Compound; Space group; System; Theory; Remark; Result
Ti₂N (dititanium nitride); P4₂/mnm; Iᵢ diffusion, highest TS for [001] diffusion, I coordination: 6 Ti + 6 N; r2SCAN; -; "net Bader charge of iodine -0.83 e; V_Bader(I) 22.0 Å^3"
TiSi₂ (titanium disilicide); Cmcm; Iᵢ diffusion, kick-out configuration with I in place of Si at the energy minimum, taken at the highest saddle for 3D migration, with 2 Ti and 5 Si around I and host Si away from the lattice positions; r2SCAN; -; "net Bader charge of iodine -0.82 e; V_Bader(I) 21.9 Å^3"
hydroxyl-terminated wurtzite ZnO(0001) with bridging OH at a surface density of 5.6 nm⁻²; -; I atom (bonded to Si) of intact adsorbed SiH2I2, at a coverage of 0.92/nm²; r²SCAN on r²SCAN+rVV10 geometries; "the slab has an unscreened polarization field; at best metastable, as a reacted form is lower; a bond of the surface opens"; "ground-state Bader charge of I -0.52 e; atoms-in-molecules (AIM) charge on I with the core vacancy present and its charge counted 0.07 e; change in adsorbate Bader electron population from the ground state to the core-hole state (overestimates electron transfer) 0.21"